DFT results

We ran r2SCAN on ScTi2AlC (P4/mmm) and found that its C11 is 317 GPa, its C12 is 73.4 GPa, its C13 is 44.4 GPa, its C33 is 302 GPa, its C44 is 91.5 GPa and its C66 is 107 GPa.
When BaCaZr2O6 (Cmmm) is calculated with r2SCAN shifted to the HSE06 gap, the n(0) is 2.01, the electronic dielectric constant is 4.06, the n(589 nm) is 2.05, the long-wavelength birefringence is 0.021, the birefringence at 589 nm is 0.022 and the Abbe value is 36.
We ran r2SCAN on BiPdAs (P2_13, cubic) and found that its volume per atom is 22 Å³ per atom.
We ran HSE06 on UBa2RbS5 (Immm, orthorhombic) and found that its calculated E_g (direct) is 2.21 eV.